First-principles data

We ran TASK on W on Ga's site near the interface of amorphous Al2O3 on β-Ga2O3(-201) (7.0 Å into the β-Ga2O3 from interface 1) (remark: one site in one model; shallow levels aren't counted) and found that its stable charge state at EF = VBM of β-Ga2O3 is 3 e and its thermodynamically stable charge state with Fermi level at the conduction band edge of β-Ga2O3 is 0.00 e.
When an O monovacancy close to the am-SiO2/beta-Ga2O3(-201) heterointerface (1.3 Å from interface 2 in a-SiO2, coordinated by 2 Si) is calculated with DFT-HSE06 (remark: one site in one model; shallow levels aren't counted), the stable charge state at EF = VBM of β-Ga2O3 is 2 e and the thermodynamically stable charge state with Fermi level at the conduction band edge of β-Ga2O3 is 0.00 e.